Q: What does HSE06-D3(BJ)//r²SCAN+rVV10 give for the etch step (*O)Si(OH)3 + H2O(g) → *OH + Si(OH)4(g) (H2O breaking the last Si-O back bond; once the site has reacted with 2 H2O) on amorphous SiO₂ slab terminated with OH at an areal density of 4.1 nm⁻² (at the silicon atom originally bound to oxygen at 1.61, 1.61, 1.63 and 1.65 Å, with the 1.63 Å bond being cleaved, 1.45 nm² slab model) (remark: not checked against measurements; a better way to the gas may need less; one patch of a glass that a learned potential made; one site of one small amorphous model; the surface is metastable, as it has a lower form)?
A: The energy required to desorb the volatile reaction product is 1.42 eV.

Q: What does rev-vdW-DF2//r²SCAN+rVV10 give for the reaction Mo(C6H6)2 → Mo(C6H6)* + C6H6 on a-HfO₂ slab with 6.7 surface OH per nm² (1.19 nm² surface unit cell) (remark: not checked against measurements; one patch of a glass that a learned potential made)?
A: The byproduct desorption energy, E_des is 0.46 eV.

Q: What does ωB97M-V//r²SCAN+rVV10 with a CCSD(T) cluster correction give for the reaction H* + H* → H2(g) (recombinative desorption; both atoms leave one Si atom) with both atoms from the first of two neighbouring top atoms that aren't dimerised (SiH-H and SiH-H) on H-covered Si(001)-2×1, strained by +1.5% in its plane (2.44 nm² cell) (remark: not checked against measurements; includes a rearrangement after desorption)?
A: The E_des (product) is -0.17 eV.